Simulation summary

When ordered MgSe₀.₅S₀.₅ (Pca2₁) (2/2 superlattice) is calculated with hybrid DFT (HSE06), the CBM effective mass is 0.23 m₀.
We ran DFT-PBEsol on Br1 Cl1 H2 O2 Pb1 Sr1 (P3m1) (1/1 superlattice) and found that its CBM effective mass is 0.46 m₀.
When ordered PbHf₀.₅Zr₀.₅O₃ (Amm2) (2/2 superlattice) is calculated with LAK, the CBM effective mass is 0.35 m₀.
When ordered Hf₀.₅Ti₀.₅S₂ (P-3m1) (3/3 superlattice) is calculated with r2SCAN+D3(BJ), the CBM effective mass is 1.05 m₀.
We ran DFT-PBEsol on Ca2 O6 Pb1 Zr1 (C2/m) and found that its CBM effective mass is 0.40 m₀.
When As1 Ba2 Cu1 (Fm-3m) is calculated with AM05, the CBM effective mass is 0.14 m₀.
We ran TASK on B4 magnesium selenide and found that its CBM effective mass is 0.26 m₀.
We ran mTASK on scandium niobate (ScNbO₄) (P2₁2₁2) and found that its CBM effective mass is 1.77 m₀.
We ran DFT (r2SCAN) on NbCoSi (F-43m) and found that its CBM effective mass is 0.23 m₀.
We ran TPSS on CsBaSb (P63/mmc) and found that its CBM effective mass is 0.27 m₀.
We ran DFT (r2SCAN) on ordered Cu₂GeTe₀.₅S₀.₅Se₂ (Cm) (1/1 superlattice) (remark: doubtful: the gap is so narrow that the bands may be inverted) and found that its CBM effective mass is 0.16 m₀.
When C3 N6 Sc1 Y1 (P2₁/m) (2/2 superlattice) is calculated with DFT-PBEsol, the CBM effective mass is 0.90 m₀.
We ran DFT (r2SCAN) on SnGeSeTe (R3m) and found that its CBM effective mass is 0.24 m₀.
We ran TPSS on Al2 Br1 Cl1 S1 Se1 (Pm) (1/1 superlattice) and found that its CBM effective mass is 0.39 m₀.
When ordered Mg₀.₇₅Zn₀.₂₅Se₀.₅Te₀.₅ (Pmm2) is calculated with hybrid DFT (HSE06), the CBM effective mass is 0.20 m₀.
We ran DFT (r2SCAN) on MgSiN2 (Cm) (remark: doubtful) and found that its CBM effective mass is 0.62 m₀.